Calculated properties

Within TPSS, TaNbCN (R3m) is found to have a D(E) averaged from about 0.4 eV below to about 0.4 eV above EF of 0.299 states/eV per atom.